According to r2SCAN+rVV10, Cs2SrV4O12 (space group P4/mmm, tetragonal) has a rigidity modulus of 27 GPa and an elastic modulus of 70 GPa.